* Sc<sub>3</sub>S<sub>2</sub> [R-3m], +2.25% shear strain between [11-20] and [0001]: HSE12 N(E) within ~0.2 eV of E<sub>F</sub> 0.476 states/eV per atom, ΔE vs. the undeformed cell 1.942 meV per atom, shear stress component 1.416 GPa
* Sr<sub>2</sub>CuO<sub>2</sub>F<sub>2</sub> [I4/mmm]: WC (remark: without LO-TO splitting) highest optical phonon frequency at Γ 488 cm-1
* VSnS2Se2 [P-3m1], -2% biaxial strain in the (0001) plane: OFR2 magnetic moment 0.17 μB/atom
* Ba<sub>2</sub>ScAgO<sub>4</sub> [P4/mmm]: vdW-DF3-opt1 K<sub>0</sub> 93 GPa
* ZrGa2Al3 [P-4m2]: DFT-r2SCAN (remark: without LO-TO splitting) highest optical phonon frequency at Γ 323 cm-1
* In2Al5As7 [R3m], on the lattice of In2Al5P7: DFT-HSE06 computed lowest direct bandgap 2.389 eV
* Ca<sub>4</sub>S<sub>3</sub>Se [P4/mmm], at 1.5 GPa: TM atomic volume 23.0 Å3/atom
* Pt<sub>7</sub>Ni [Fm-3m]: DFT-r2SCAN atomic volume 14.9 Å3/atom
* GaIn<sub>2</sub>AlN<sub>4</sub> [I-4]: DFT-r2SCAN Debye characteristic temperature from elastic data 524.3 K
* Hf<sub>6</sub>NbCr<sub>2</sub>In<sub>3</sub> [Cmmm]: MACE-MPA-0 (machine-learned potential) transverse elastic wave velocity in the polycrystal 2.006 km s⁻¹, Debye characteristic temperature from elastic data 247.3 K
* KYO<sub>2</sub> [P6<sub>3</sub>/mmc]: PBE0 computed band gap 6.45 eV
* KLa2TaS4O2 [P-1]: DFT-r2SCAN crystallographic density D<sub>x</sub> 4.758 g/cm³, average nearest-neighbor distance 2.346 Å, cell length a 5.971 Å, lattice constant b 6.717 Å, unit cell dimension c 6.913 Å, mean distance d<sub>avg</sub> of the 6 nearest atoms from the K site 3.079 Å
* Cs2NaTa3O9 [P-3m1]: r2SCAN-L average electron effective mass 0.43 m0
* Mg2ZrO4 [Pbam]: DFT (LDA) average ε<sub>∞</sub> 3.818, zero-frequency electronic refractive index (directional average) 1.954
* TiAuZnSi [Pmmm]: RPA@r2SCAN enthalpy of formation -0.31 eV per atom
* EuC2 [I4/mmm], +3% biaxial strain in the (001) plane: PET-OMat-S (machine-learned potential) ΔE vs. the undeformed cell 13.13 meV per atom, direction-averaged in-plane stress σ<sub>ip</sub> (positive for tension) 3.868 GPa